First-principles data

* AuPd4B (C2/m), (001)-oriented surface: DFT (r2SCAN) surface energy per unit area 1.49 J/m2
* Pt2LaSi2 (P4/nmm), (112)-oriented surface: DFT (r2SCAN) surface energy per unit area 1.26 J/m2
* ZnSnF6 (R-3), (01-12) surface: DFT (r2SCAN) surface energy per unit area 0.42 J/m2
* TaAl8Sc7F48 (P-1), (101)-oriented surface: DFT (r2SCAN) surface energy per unit area 0.99 J/m2
* Bi4GeTe7 (P-3m1), (10-11)-oriented surface: r2SCAN+rVV10 surface energy per unit area 0.48 J/m2
* GaGd3N (Pm-3m), (310)-oriented surface: DFT (r2SCAN) surface energy per unit area 1.24 J/m2
* ErBa2O3Cl (P4/nmm), (001)-oriented surface: DFT (r2SCAN) surface energy per unit area 0.17 J/m2
* La2InO2 (I4/mmm), (105) surface: DFT (PBEsol) surface energy per unit area 0.59 J/m2
* MnSr8Ba7O16 (C2/m), (111)-oriented surface: DFT (r2SCAN) surface energy per unit area 0.46 J/m2
* ScBiS3 (R3c), (11-26)-oriented surface: DFT (r2SCAN) surface energy per unit area 0.56 J/m2
* gamma-Zn8Ag5, (321)-oriented surface: DFT (r2SCAN) (remark: perhaps lowered by a distortion) surface energy per unit area 1.07 J/m2
* ErAgRb2Cl6 (Fm-3m), (110)-oriented surface: r2SCAN+rVV10 surface energy per unit area 0.30 J/m2
* SnZnAg2Te3S (Cm), (110)-oriented surface: r2SCAN+rVV10 (remark: perhaps lowered by a distortion) surface energy per unit area 0.43 J/m2
* IrCeGe (Pnma), (210)-oriented surface: DFT (r2SCAN) surface energy per unit area 1.14 J/m2
* Bi2TlCs3 (Ibam), (110)-oriented surface: r2SCAN+rVV10 surface energy per unit area 0.24 J/m2
* NiSr2TeO6 (P-1), (101)-oriented surface: DFT (r2SCAN) (remark: may be polar) surface energy per unit area 1.73 J/m2
* D023 ZrAl3 (I4/mmm), (112) surface: DFT (r2SCAN) surface energy per unit area 1.67 J/m2
* Mo8Ga15TlO48 (Fmm2), (001)-oriented surface: DFT (r2SCAN) surface energy per unit area 1.16 J/m2
* GaSb15Br48 (Cm), (130) surface: r2SCAN+rVV10 surface energy per unit area 0.16 J/m2
* SnZnMgO4 (Imma), (001)-oriented surface: DFT (r2SCAN) surface energy per unit area 1.51 J/m2
* Ga7InN8 (Cm), (010)-oriented surface: r2SCAN+rVV10 surface energy per unit area 2.53 J/m2
* Ni3Fe4 (I4/mmm), (103)-oriented surface: DFT (r2SCAN) surface energy per unit area 2.58 J/m2
* Cu2VO7P (Cm), (021)-oriented surface: r2SCAN+U+rVV10 (remark: may be polar) surface energy per unit area 0.79 J/m2
* Ga8CuAg7Se8S8 (P1), (1-21)-oriented surface: DFT (r2SCAN) surface energy per unit area 0.39 J/m2
* Au4Pd4Hf (I4/mmm), (210)-oriented surface: RPBE surface energy per unit area 0.92 J/m2
* Be2CuRu (P4/mmm), (111)-oriented surface: DFT (r2SCAN) surface energy per unit area 2.50 J/m2
* In2BeSiN4 (I-4), (103)-oriented surface: DFT (r2SCAN) (remark: may be polar) surface energy per unit area 2.17 J/m2
* W2MgO6 (Pmn2_1), (210)-oriented surface: r2SCAN+U+rVV10 surface energy per unit area 1.06 J/m2
* AlFeMn (P6_3/mmc), (11-23)-oriented surface: DFT (r2SCAN) (remark: perhaps lowered by a distortion) surface energy per unit area 1.94 J/m2
* KZn4Sb3O12 (R3), (10-11) surface: DFT (r2SCAN) surface energy per unit area 1.12 J/m2
* GaAu2Mg (P6_3/mmc), (10-13)-oriented surface: r2SCAN+rVV10 surface energy per unit area 1.23 J/m2
* Li2KBN2 (I4/mmm), (112)-oriented surface: DFT (r2SCAN) surface energy per unit area 0.57 J/m2